## Ga atom dissolved interstitially in amorphous LaAlO3, charge state +2, ground-state site in each structural model, averaged over models
r2SCAN results
remark: this method missed its lab check; a learned potential made the glass
distance from Ga to its nearest atom: 1.88 Å

## Zr(NMe2)4 adsorbed on fluorinated anatase TiO2(101), with 5.2 terminal F and 5.2 bridging F per nm², coverage 0.86 per nm², reacted: ZrC8H24N4F (with F from the surface, on F and Ti)
RPBE-D3//r2SCAN+rVV10 results
remark: not checked against measurements; other products may be lower
reactive adsorption energy from the gas (negative if exothermic): -1.74 eV

## first intermediate (INT1) of NH3-promoted hydrolytic Si–N scission in the SiN_x model cluster Si(NH2)(OH)2-NH2 in water, 3 further explicit waters, etchant at 1 mol/L, associative path; at this point: adduct
ωB97M-V/SMD//B3LYP-D4 results
Si-N Wiberg bond order (bond to the leaving group): 0.35
intrinsic atomic orbital charge on the central Si: 1.78 e
intrinsic atomic orbital charge on the leaving N: -0.76 e

## amorphous indium gallium zinc oxide with an atomic ratio of In:Ga:Zn = 4:1:1, O atom (bonded to 2 In and 1 Ga; 3.33 Å from the defect) at interstitial H (charge -1; as H on metal; nearest metals Ga at 1.6 Å, In at 2.8 Å, In at 3.1 Å, In at 3.3 Å and Ga at 3.3 Å)
r2SCAN results
remark: such values missed their lab check; a learned potential made the glass; usually not the lowest form at this charge
quadrupole coupling C_Q of ¹⁷O: 4.09 MHz
field-gradient asymmetry η: 0.33

## vitreous HfSiO4, reaction Hf-O + CH3OH → Hf-OCH3 + H-O of one molecule with one Hf-O bond, one representative bond of length 2.19 Å between the attacked Hf (bound to 7 O) and the departing O (bound to 1 Si and 2 Hf, at 87° and 136° to the bond)
PBE0-D3(BJ) on r2SCAN+rVV10 geometries results
remark: the same calculation in r2SCAN+rVV10 missed its lab check on reaction energies; a learned potential made the glass; other bonds change too; the search is unsure in glasses with a metal; the attacked bond doesn't fully break
reaction energy (from the free gas and the empty glass, negative if favourable): 0.36 eV

## β-Si3N4(0001) with 6.0 NH2 and 6.0 NH per nm², etch step (*N)2(*NH)Hf(NH2) + HF(g) → (*N)2(*NH)HfF + NH3(g) (HF replacing NH2; Hf in place of the reacting Si atom; the site also has a dative bond to *NH), 1.50 nm² cell
r2SCAN+rVV10 results
remark: the saddle covers only a later part of the step; the saddle may be that of another motion; so low a frequency is only rough
lower bound on the transition state's imaginary frequency: 191 cm-1

## bond scission of adsorbed HCN that gives CN* and H* on platinum (111)
r2SCAN+rVV10//rev-vdW-DF2 results
remark: the same calculation in rev-vdW-DF2 missed its lab check
activation barrier from the adsorbed reactant: 0.88 eV
energy of the transition state relative to the gas-phase reactant: -0.48 eV

## gas-phase PH3 activation by PtCl2(CO)2 through oxidative addition to yield PtH(PH2)Cl2(CO)2
ωB97X-D3(BJ) results
P-H distance (broken bond, in the product): 2.60 Å
P-H Mayer bond order (broken bond, in the product): 0.07
Pt-P distance (new bond in the product): 2.35 Å
Pt-P Mayer bond order (new bond in the product): 0.91
Pt-H distance (new bond in the product): 1.54 Å
Pt-H Mayer bond order (new bond in the product): 0.83